Computed values

crystal	case	method	remark	result
α-cristobalite SiO2(101) with 4.9 single silanols per nm²	etch step (*CH2)(*O)2SiF + H(g) → (*CH2)(*O)SiHF + *O• (H• breaking the Si-O back bond, from the Si side; CH2 in place of one of the site's O neighbours), 1.63 nm² cell	HSE06-D3(BJ)//r²SCAN+rVV10 with a CCSD(T) cluster correction	this method missed its lab check on barriers; a lower path may exist; semilocal DFT tends to lower or remove radicals' barriers; the saddle may be that of another motion	activation energy from the adsorbed state 2.24 eV; barrier height relative to the separated reactants 2.22 eV; reverse barrier height 0.04 eV; overall activation energy (maximum energy increase from any state to any subsequent state) 2.24 eV
Ge(111) surface covered with adsorbed hydrogen	reaction GeCl2(g) + H* → GeHCl2* (insertion in a surface bond) at a surface Ge atom, 1.25 nm² slab cell	HSE06-D3(BJ)//r²SCAN+rVV10 with a ωB97M-V cluster correction	not checked against measurements	activation energy from the adsorbed state 1.16 eV; transition state energy with respect to the isolated reactants 0.67 eV; activation energy of the reverse reaction 1.78 eV; overall activation energy, largest rise from any state to a later one 1.16 eV
pristine (10-10) facet of β-phase Si3N4	etch step ClF3(g) → ClF2 (on 2 N) + F (on 1 Si), with the surface's N-Si and N-Si parted (ClF3 breaking its Cl-F bond), periodic slab with a lateral area of 1.32 nm²	r²SCAN+rVV10	not checked against measurements; no saddle was found	kinetic barrier from the starting point of the reaction pathway 0.00 eV
hydroxylated α-Al2O3(0001), with 15.3 bridging OH per nm²	reaction O-H* + NbF5 → O-NbF4* + HF (first ligand exchange), 1.37 nm² cell	RPBE//r²SCAN+rVV10	r2SCAN+rVV10 missed its lab check on barriers; other bonds change too	activation energy from the adsorbed state 1.06 eV
2×1-reconstructed Si0.5Ge0.5(100) surface, one Cl per dimer atom	etch step H(g) → H (on its neighbour Si), with the surface's Si-Si parted (the first reaction of H• near the Si-Si back bond of (*Ge)(*GeCl)(*Si)SiCl), lateral cell area of 1.22 nm²	r²SCAN+rVV10	this method missed its lab check on barriers; a lower path may exist; another bond may react more easily; one random arrangement of the alloy; semilocal DFT tends to lower or remove radicals' barriers; the saddle may be that of another motion	activation energy from the adsorbed state 0.02 eV; TS energy relative to separated reactants -0.05 eV; activation energy of the reverse reaction 0.97 eV; overall energy barrier (largest energy rise from any state to any later state) 0.02 eV
LiF(100) slab	ligand transfer F* + SiHCl(CH3)2 → H* + SiFCl(CH3)2, which hands H to a top Li atom (originally bonded to 5 F), lateral cell area of 1.18 nm²	r²SCAN+rVV10	this method missed its lab check on barriers; a lower path may exist; a surface atom is also pulled from its site; the saddle may be that of another motion	activation energy from the adsorbed state 2.80 eV; TS energy relative to separated reactants 2.45 eV; barrier for the reverse step, starting from the adsorbed products 0.12 eV
ZnF2(110) slab	ligand transfer F* + GaCl3 → Cl* + GaFCl2, which hands Cl to a top Zn atom (originally bonded to 5 F), lateral cell area of 1.65 nm²	rev-vdW-DF2//r²SCAN+rVV10	r2SCAN+rVV10 missed its lab check on barriers; no saddle was found	activation energy from the adsorbed state 1.68 eV
Si(100)(2×1)-Br, one Br atop each dimer atom	etch step (*Si)2SiBr2 + Br(g) → (*Si)SiBr3 + *Si• (Br• breaking the Si-Si back bond; once the site has reacted with 1 Br2), lateral cell area of 1.18 nm²	rev-vdW-DF2//r²SCAN+rVV10	r2SCAN+rVV10 missed its lab check on barriers; includes the strain of a crowded layer; its electronic state is in doubt; one ligand starts as a bridge to another atom; semilocal DFT tends to lower or remove radicals' barriers	E_act relative to an intermediate state 0.50 eV; overall energy barrier (largest energy rise from any state to any later state) 0.50 eV
bare AlAs(001)-c(4×4)β	reaction PH3(g) → PH2* + H* (dissociative adsorption) at the two atoms of one dimer (bare As and bare As), the dimer sits at the centre of its block, 1.28 nm² lateral cell	RPBE//r²SCAN+rVV10	r2SCAN+rVV10 missed its lab check on barriers	activation energy from the adsorbed state 1.92 eV; E_TS relative to the separated reactants 2.06 eV; overall activation energy (maximum energy increase from any state to any later state) 2.06 eV
otherwise H-capped Ge(001)-(2×1) slab in which one Ga replaces the other atom of the first atom's dimer	reaction Cl* + H* → HCl(g) (recombinative desorption) at neighbouring atoms of two dimers in one row (Ge-Cl and Ge-H), no H bonded to Ga, surface unit cell of 2.56 nm²	HSE06-D3(BJ)//r²SCAN+rVV10	r2SCAN+rVV10 missed its lab check on barriers; no saddle was found	energy barrier 2.17 eV
otherwise clean InN(10-10) surface	reaction H* + H* → H2(g) (recombinative desorption) at two bonded surface atoms (In-H and N-H), 1.61 nm² slab cell	HSE06-D3(BJ)//r²SCAN+rVV10	r2SCAN+rVV10 missed its lab check on barriers	energy barrier 2.53 eV; ΔE‡_rev (adsorbed products) 0.59 eV
amorphous InGaZnO4 with 6.9 OH per nm²	reaction O-SnBr3* + H2O → O-SnBr2(OH)* + HBr (co-reactant's ligand exchange; following O-H* + SnBr4 → O-SnBr3* + HBr; the grafted Sn is bonded to three O of the surface), 1.16 nm² cell	rev-vdW-DF2//r²SCAN+rVV10	r2SCAN+rVV10 missed its lab check on barriers; a lower path may exist; one patch of a glass that a learned potential made; other bonds change too; the barrier may be largely the molecule's release from another site; the saddle may be that of another motion	activation energy from the adsorbed state 1.42 eV; transition state energy with respect to the isolated reactants 0.46 eV; activation energy of the reverse reaction starting from an intermediate 0.58 eV; overall barrier height, largest energy difference between any state and a later, higher one, counting desorption 1.76 eV
clean InP(110) surface	etch step *PH2 + *PH → *P + PH3(g) (PH3 forming from PH2 and a neighbouring PH; once the site has reacted with 3 HF), lateral cell area of 1.47 nm²	ωB97M-V//r²SCAN+rVV10	not checked against measurements; a higher saddle may lie on the way; the initial surface may have a lower form; the reference surface relaxed to a lower form; the saddle covers only a later part of the step	reaction barrier 1.59 eV
a-TiSi2O6	reaction Si-O + H2O → Si-OH + H-O of one molecule with one Si-O bond, for one 1.61 Å Si–O bond chosen for a low-energy transition state, attacked Si bonded to 4 O, leaving O bonded to 1 Si and 2 Ti at 111° and 138° to that bond	PBE0-D3(BJ) on r²SCAN+rVV10 geometries	barely checked against measurements; a learned potential made the glass; other bonds change too; probably about 0.2 eV too low, to judge by coupled cluster on molecules; the search is unsure in glasses with a metal; includes the molecule's move from another atom, where it may react more easily; the attacked bond doesn't fully break	E_a (from the molecule's lowest state next to the bond) 0.99 eV